[DFT-LDA] AgCu₈Se₆ (R3̄, No. 148), neutral Cuᵢ center, 30-atom supercell: density of states within about 0.4 eV of the Fermi energy = 0.476 states/eV per atom
[GGA-PBEsol] Sc4CSe3 (I4/mmm): density of states within about 0.4 eV of the Fermi energy = 0.399 states/eV per atom, shear modulus (VRH average) = 61.08 GPa, Young's modulus (Voigt–Reuss–Hill average) = 151.0 GPa, elastic constant C11 = 237.7 GPa, elastic constant C12 = 31.39 GPa, elastic constant C13 = 37.18 GPa
[HSE] LaCu4Al8 (Immm), neutral La-on-Al antisite (site 2 of 4), 26-atom cell: density of states within about 0.4 eV of the Fermi energy = 0.286 states/eV per atom
[AM05] Mn₂CoPtNi₈ (P2/m, No. 10), Al_Ni center (site 2 of 5), doped with 6.25% aluminum: density of states within about 0.4 eV of the Fermi energy = 1.349 states/eV per atom, near-EF spin polarization = -16.36 %, net spin magnetization integrated over the cell = 23.52 μ_B, maximum spin magnetic moment on a single atom = 3.161 μ_B